[r2SCAN] Cu [Fm-3m, no. 225], vacancy-mediated migration of titanium, substitutional on the Cu site, paired with V_Cu (remark: not checked against measurements): migration energy for three-dimensional diffusion = 0.74 eV, maximum saddle-point energy of the dopant-moving jumps, with the lowest dopant–vacancy pair as zero = 0.57 eV, impurity–vacancy binding energy (positive if attractive) = 0.05 eV
[r2SCAN + Boltzmann transport with a constant relaxation time] lanthanum gallium bromide (La3GaBr3) [Pm-3m, no. 221], r2SCAN-optimized geometry (remark: this method missed its lab check on Hall coefficients for a constant mean free path; without dispersion, so weakly bound layers or chains may lie too far apart): normal Hall coefficient at 295 K (low field, negative for n-type conduction) = -4.95 ×10⁻¹⁰ m³/C
[ωB97M-V//ωB97X-D3(BJ)] gas-phase ion-pair formation e⁻ + SH(OEt) → S(OEt)⁺ + H⁻ + e⁻ (remark: not checked against measurements): reaction threshold energy from thermochemistry at 0 K = 11.15 eV
[binary-encounter-Bethe (BEB) theory on Hartree-Fock orbitals with an ωB97M-V threshold] gaseous YF3, name: yttrium trifluoride (remark: not checked against measurements; Hartree-Fock's electronic state may differ from DFT's): total ionization cross section at an incident electron energy of 15 eV = 0.107 Å², total ionization cross section at an incident electron energy of 20 eV = 1.06 Å², total ionization cross section at an incident electron energy of 30 eV = 2.96 Å², total ionization cross section at an incident electron energy of 50 eV = 5.07 Å², total ionization cross section at an incident electron energy of 70 eV = 6.06 Å², total ionization cross section at an incident electron energy of 100 eV = 6.56 Å²